Calculated properties

Within DFT (r2SCAN), an extra F atom in amorphous Ti47N33O20 (mean over cells, without zero-point energy) (remark: not checked against measurements; a site's energy may be too low, if the glass itself settled; a most stable site has a host atom moved to another place, and a lower one may have been missed; the glass itself settled at a site, which makes this unsure; the glass itself settled at a saddle, which makes this unsure; a cell of the glass isn't fully settled; the settled glass's own saddles weren't calculated, which makes the barrier unsure; for H in metallic glasses such barriers are mostly above the measured ones; a learned potential made the glass) is found to have an activation energy of diffusion of 2.67 eV.
Within HSE06 ΔSCF on r²SCAN+rVV10 geometries, an N atom (bonded to H and 2 C, and to Zr of the surface) of intact adsorbed HNMe2 on clean m-ZrO2(-111) (coverage 0.75 per nm²) (remark: its lab check passed, but had no case like this) is found to have a core-level N 1s binding energy (from the vacuum level of the adsorbate-free surface, calibrated to one measured line) of 405.13 eV.
Within LAK with a full core hole on r²SCAN geometries, an O atom (of a hydroxyl; neighbours Ga at 1.84 Å (which has 4 O), Ga at 1.89 Å (5 O); H at 1.027 Å; 1.03 Å from the defect) at interstitial H (charge +1; as a hydroxyl; nearest metals Ga at 2.3 Å, Ga at 2.5 Å, In at 2.8 Å, Ga at 2.8 Å and In at 3.3 Å) in a-InGaO (In:Ga = 1:5) (1 eV broadening, energy scale calibrated to ZnO's measured peak) (remark: not checked against measurements; a learned potential made the glass; includes a lasting rearrangement of the glass) is found to have a peak cross-section of the O K-edge absorption (1st of 2 peaks) of 0.72 Mb and a peak cross-section of the O K-edge absorption (2nd of 2 peaks) of 1.32 Mb.
The reaction Ga* + F* + SiH4(g) → GaH* + SiH3F(g) at a top Ga atom (originally bonded to 5 F) on GaF3(01-12) at its fivefold site (2.01 nm² cell) was studied in RPBE//r²SCAN+rVV10 (remark: not checked against measurements; a state may be metastable), where its reaction energy of the ligand's uptake equals -0.12 eV.
gaseous SiHI2 (name: diiodosilyl radical) was studied in G0W0@ωB97X-D3(BJ)//ωB97X-D3(BJ) (remark: not checked against measurements), where its binding energy of occupied level 13 (counted from the highest, with levels of like energy grouped) equals 22.1 eV.
Within PBEsol on HSE06 geometries, a Ca dopant on a Ga site adjacent to a Ge dopant on a Ga site in monoclinic gallium oxide (charge +1, spin 1/2, on the Ga site with 4 O at a mean 1.84 Å and the Ga site with 6 O at a mean 2.00 Å, about C1 symmetry, nucleus: Ge with 4 O at 1.73 to 1.77 Å, part of the defect, 4.85 Å from the atom with the most spin) (remark: the isotropic part lacks core polarization) is found to have an isotropic ⁷³Ge hyperfine coupling a of 0.03 MHz and an axial ⁷³Ge hyperfine coupling b (A∥ = a + 2b) of -0.02 MHz.
The band of the bend of CH bonded to two C and Hf (the 5th highest in wavenumber of 6 such; 4 modes per cell) at the reacting site before the step O-Hf(C5H5)2Cl* + H2O → O-Hf(C5H5)2(OH)* + HCl (earlier: HfCp2Cl2 binds at O-H and loses Cl as HCl) on α-cristobalite SiO2(101) with 4.9 single silanols per nm² (1.6 nm² cell) was studied in r²SCAN+rVV10 (remark: such values missed their lab check in r2SCAN+rVV10), where its harmonic wavenumber of the band's lowest mode equals 919 cm-1, its harmonic wavenumber of the band's highest mode equals 960 cm-1, its harmonic wavenumber (as seen by a field normal to the surface) equals 922 cm-1 and its harmonic wavenumber (as seen by a field parallel to the surface) equals 927 cm-1.
Within transition-state theory on rev-vdW-DF2//r²SCAN+rVV10, the reaction GaH(g) + H* → GaH2* (insertion in a surface bond) at a surface N atom on H-covered InN(000-1) (H on three top atoms in four, 1.30 nm² cell) (remark: not checked against measurements) is found to have a log10 of the rate of crossing the barrier in s⁻¹ (from the gas at 1 Torr, per free site, 550 °C) of 4.5, a log10 of the rate of crossing the barrier in s⁻¹ (from the gas at 1 Torr, per free site, 700 °C) of 4.3, a log10 of the rate constant of crossing the barrier in s⁻¹ (from the adsorbed state, 400 °C) of 4.7, a log10 of the rate constant of crossing the barrier in s⁻¹ (from the adsorbed state, 550 °C) of 6.2 and a log10 of the rate constant of crossing the barrier in s⁻¹ (from the adsorbed state, 700 °C) of 7.3.
Within HSE06-D3(BJ)//r²SCAN+rVV10, the ligand transfer F* + Si(CH3)3(NMe2) → NMe2* + SiF(CH3)3, which hands NMe2 to a top Al atom (originally bonded to 4 F and 2 O) on non-crystalline AlOF (1.39 nm² cell) (remark: not checked against measurements; one site of one small amorphous model; the starting site has a lower form) is found to have an adsorption energy before reaction (negative if bound) of -0.82 eV, a reaction energy (from the separated reactants to the separated products) of -0.39 eV, a reaction energy (from the separated reactants to the adsorbed products, before desorption) of -1.59 eV and a desorption energy of the gaseous product of 1.20 eV.
Within transition-state theory on r²SCAN+rVV10, the reaction Ca-O + NH3 → Ca-NH2 + H-O of one molecule with one Ca-O bond in non-crystalline CaMgSi2O6 (at one 2.36 Å bond picked as typical, with the attacked Ca bonded to 6 O, and the leaving O to 1 Si, 1 Mg and 1 Ca at angles of 104° and 129° to the bond) (remark: not checked against measurements; a learned potential made the glass; other bonds change too; may be several orders of magnitude too high; the search is unsure in glasses with a metal; the attacked bond doesn't fully break; no tunnelling or back reaction) is found to have a log10 of the rate per bond in s⁻¹ (in equilibrium with the gas at 1 bar, 25 °C) of -28.6.
Within LAK on r²SCAN geometries, a Zn atom (neighbours O at 1.99, 2.00 and 2.00 Å; nearest metal Zn at 2.70 Å; 1.91 Å from the defect) with the most spin in its sphere at an O vacancy holding one H (charge 0; as H on metal; the missing O was bonded to 1 Ga and 3 Zn; nearest metals Zn at 1.7 Å, Zn at 1.9 Å, Ga at 2.1 Å, Zn at 2.2 Å and In at 3.4 Å) in amorphous InGaZnO4 (a-InGaZnO4) (remark: not checked against measurements; a learned potential made the glass; it may ionize in a larger cell; the isotropic part lacks core polarization; this form is never the stable one in HSE06) is found to have an isotropic ⁶⁷Zn hyperfine coupling of 400 MHz, a principal ⁶⁷Zn hyperfine value (smallest in size) of 389 MHz, a principal ⁶⁷Zn hyperfine value (middle in size) of 390 MHz and a principal ⁶⁷Zn hyperfine value (largest in size) of 421 MHz.
A Si dopant on a Hf site adjacent to a Ti dopant on a Hf site in monoclinic hafnium oxide (charge -1, spin 1/2, about C1 symmetry, nucleus: Si with 4 O at 1.65 to 1.73 Å and 1 Ti at 2.83 Å, part of the defect, 2.83 Å from the atom with the most spin) was studied in DD-PBE0 on HSE06 geometries (remark: the isotropic part lacks core polarization), where its isotropic ²⁹Si hyperfine coupling a equals -7.05 MHz and its axial ²⁹Si hyperfine coupling b (A∥ = a + 2b) equals -0.61 MHz.
The reaction O-H* + Mn(iPr-amd)2 → O-Mn(iPr-amd)* + HiPr-amd (first ligand exchange; iPr-amd = N,N'-diisopropylacetamidinato) on hydroxylated α-Al2O3(0001) with 15.3 bridging OH/nm² (1.37 nm² cell) was studied in ωB97M-V//r²SCAN+rVV10 (remark: not checked against measurements; a bond of the adsorbed molecule has already changed), where its adsorption energy before reaction (negative if bound) equals -1.64 eV.
A Ca dopant on an Al site in ordered In0.75Al0.25As in P-43m (an ordered alloy) was studied in hybrid DFT (HSE06) (remark: a further charge may be stable; not checked against measurements), where its highest stable charge equals 0.00 e and its lowest stable charge equals -1 e.
Within r²SCAN+rVV10, the band of the C-H stretch of CH bonded to two C and Ru (5 modes per cell) at the reacting site after the step RuCp2 → Ru(C5H5)* + C5H5* on bare Ta(110) (1.2 nm² cell) (remark: such values missed their lab check in r2SCAN+rVV10; the product may have lower forms) is found to have a harmonic wavenumber of the band's lowest mode of 3206 cm-1 and a harmonic wavenumber of the band's highest mode of 3235 cm-1.
An O atom (bonded to 1 In and 2 Ga; 2.94 Å from the defect) at an O vacancy holding one H (charge +1; as H on metal; the missing O was bonded to 2 In and 2 Ga; nearest metals Ga at 1.9 Å, In at 2.3 Å, Ga at 2.5 Å, In at 2.8 Å and Ga at 3.6 Å) in amorphous oxide with a metal composition of In:Ga:Zn = 2:3:1 was studied in HSE06 on r²SCAN geometries (remark: such values missed their lab check; a learned potential made the glass), where its quadrupole coupling C_Q of ¹⁷O equals 6.05 MHz.
Within DD-r²SCAN, interstitial C next to interstitial O in 4H-SiC in P63mc (net spin 1 μB at charge +1 and 0 μB at charge 0) (remark: such barriers missed their lab check, and real ones can be far lower) is found to have a Marcus capture barrier (hole capture at charge 0) of 0.63 eV.
the gas-phase ligand exchange Al(CH3)F2 + Al(CH3)3 → 2 Al(CH3)2F was studied in ωB97X-D3(BJ), where its Al-F distance (reacting bond in the first reactant) equals 1.65 Å, its Al-F Mayer bond order (reacting bond in the first reactant) equals 1.10, its Hirshfeld charge on the Al in the first reactant equals 0.73 e, its Al-C distance (reacting bond in the second reactant) equals 1.96 Å, its Al-C Mayer bond order (reacting bond in the second reactant) equals 1.05 and its Hirshfeld charge on the Al in the second reactant equals 0.59 e.
Pt_3/TiC(100) (clean surface) (unreacted with the surface) was studied in r²SCAN+rVV10 (remark: this method missed its lab check), where its energy of the heaped or upright form less the flat-lying form equals 1.13 eV.
Within hybrid DFT (HSE06), an O dopant on a N site adjacent to a Sc dopant on an Al site in wurtzite aluminum nitride (charge 0, spin 1/2, about C1 symmetry, nucleus: Sc with 3 N at 2.02 to 2.13 Å and 1 O at 2.14 Å, part of the defect and with the most spin) (remark: transition-metal guests' couplings missed their lab check; the orbital term is left out, and may be large) is found to have an isotropic ⁴⁵Sc hyperfine coupling a of 95.6 MHz and an axial ⁴⁵Sc hyperfine coupling b (A∥ = a + 2b) of 36.7 MHz.
The reaction AsH2C(CH3)3(g) + CH3* → AsHC(CH3)3* + CH4(g) (exchange with a surface group; the molecule's H atom bonds to the surface group's C atom, and the rest of the molecule stays on the surface) at a surface Al atom on otherwise clean AlAs(110) (a neighbouring As bears H, 1.36 nm² cell) was studied in r²SCAN+rVV10, where its H-C distance at the transition state (a bond that the reaction forms) equals 1.42 Å, its As-H distance at the transition state (a bond that the reaction breaks) equals 1.85 Å, its Al-C distance at the transition state (a bond that the reaction breaks) equals 2.10 Å and its lower bound on the transition state's imaginary frequency equals 1088 cm-1.
the ALD surface step MoI4* + Si* → MoI3* + SiI* on Mo(110) with 10.7 nm⁻² of preadsorbed Si (1.12 nm² cell) was studied in harmonic transition-state theory on rev-vdW-DF2 (remark: this method missed its lab check on clean surfaces' barriers; an adsorbed state may be short-lived; a lower path, on which other bonds change too, may exist; may be too fast, as any rise to the separated fragments isn't counted), where its log10 of the forward rate constant in s⁻¹ (200 °C, per site at unit coverages) equals 5.5, its log10 of the forward rate constant in s⁻¹ (300 °C, per site at unit coverages) equals 6.6 and its log10 of the forward rate constant in s⁻¹ (400 °C, per site at unit coverages) equals 7.5.
Interstitial O in N6Ta5 in P63/mcm (most stable site, O next to 3 Ta and 4 N) was studied in DFT (r2SCAN) (remark: the real crystal is probably full of vacancies, unlike this ideal one; rough, from a coarse k-mesh), where its relaxation volume equals 8.4 Å³.
the aqueous conversion of [Sn(HPO4)(OH)3(H2O)2]⁻ (octahedral, singlet, ligand bound by 1 phosphoryl O, protonated at phosphoryl O) to [Sn(H2PO4)(OH)4(H2O)]⁻ (octahedral, singlet, ligand bound by 1 phosphoryl O, protonated at phosphoryl O ×2) (balanced by liquid water; ligand, in any protonation state: phosphate) was studied in ωB97M-V/SMD//B3LYP-D4 with 12 explicit outer waters and a learned potential's vibrations (remark: not checked against measurements; unsure by about 10 kJ/mol), where its standard Gibbs energy change at 25 °C equals 1.0 kJ/mol.